DFT results

TaNbV3 (space group Cm), at 3 GPa
functional: HSE12s
V/N: 14.9 Å³/atom

SrMg2SnSi (space group I4mm)
functional: SCAN+rVV10
V/N: 24.9 Å³/atom

TiTaCuC (space group R3m)
functional: DFT (PBEsol)
softest optical mode frequency at q = 0 (negative if unstable): 113.5 cm-1

Rb2Na2ThO4 (space group C2/m)
functional: DFT (PBEsol)
remark: doubtful
direction-averaged hole mass mh (harmonic mean): 4.380 mₑ

YHfAl6 (space group P-6m2)
functional: PBEsol+SOC
mean density of states in a window of roughly ±0.2 eV centred on EF: 0.288 states/eV per atom

Zr6In3CAs2 (space group Cm)
functional: DFT-LDA
mean density of states in a window of roughly ±0.4 eV centred on EF: 0.497 states/eV per atom

ordered Sc0.5In0.5N (space group R3m)
functional: LAK
conduction-band effective mass: 0.25 mₑ

orthorhombic LaTaO4
functional: r2SCAN meta-GGA
E_f: -3.52 eV/atom

LuSc2AlN4 (space group R3m)
functional: DFT (PBEsol)
softest optical mode frequency at q = 0 (negative if unstable): 106.4 cm-1

ordered MgS0.25Se0.25Te0.5 (space group P3m1)
functional: DFT (PBEsol)
C13: 30.57 GPa
C33: 64.21 GPa
C44: 10.87 GPa
ν_VRH: 0.360
longitudinal sound speed in the polycrystalline material: 4.193 km s⁻¹
polycrystalline transverse sound velocity: 1.960 km s⁻¹

MgAg2SnSe4 (space group I-42m)
functional: CAM-B3LYP
calculated bandgap: 3.58 eV

PdCo3GeSi3 (space group R3)
functional: PET-OMat-S (machine-learned potential)
isotropic shear modulus μ (Hill approximation): 71.70 GPa
Hill Young's modulus EH: 190.1 GPa
C11: 276.5 GPa
C12: 132.9 GPa
C13: 129.0 GPa
C33: 297.4 GPa

InGaAlN3 (space group Pmm2)
functional: DFT (PBEsol)
conduction-band effective mass: 0.15 mₑ

ordered Hf0.5Zr1.5Pd (space group P4mm)
functional: DFT (PBEsol)
C33: 162.0 GPa
C44: 69.83 GPa
intraband plasma frequency ωp (isotropic average): 4.445 eV
bare in-plane plasma frequency ωp,ab: 4.638 eV
ħω_p,c: 4.032 eV
direction-averaged ρλ: 12.84 10⁻¹⁶ Ω m²

ordered Al0.5Ga0.5N (space group P4/mmm), 1 + 1 superlattice
functional: PET-OMAD-S+D3(BJ) (machine-learned potential)
V/N: 8.7 Å³/atom

TaTiN2 (space group P-62m)
functional: r2SCAN meta-GGA
density ρ: 10.42 g/cm³
mean NN distance: 2.180 Å
a: 5.047 Å
c: 5.565 Å
mean Ti-site bond distance (CN = 6): 2.182 Å